First-principles data

LaNi2GeN (space group Cmcm, orthorhombic), (100) face, 5.5 Å thick; vdW-DF-C09; density of states N(E) averaged over approximately EF ± 0.2 eV 0.909 states/eV per atom
half-Heusler ErNiSb (space group F-43m); DFT-r2SCAN; density of states N(E) averaged over approximately EF ± 0.2 eV 2.050 states/eV per atom; average band velocity magnitude at EF 0.186 10⁵ m/s; degree of spin polarisation around EF -99.00 %; maximum spin magnetic moment on a single atom 2.884 μ_B